Within DFT-r2SCAN, Au₂Pd₃Ba(100) surface in Cmmm is found to have an E_surf of 1.1 J m-2.

Within DFT-r2SCAN, Cd₁₂Mg₃CaTe₁₆(211) surface in I4̄3m is found to have an E_surf of 0.5 J m-2.

The (0001) surface of Sc4AlN3 in P63/mmc was studied in r2SCAN+rVV10, where its E_surf equals 2.0 J m-2.

Bi₄O₄Se₃(113) surface in Amm2 was studied in DFT-r2SCAN, where its E_surf equals 0.4 J m-2.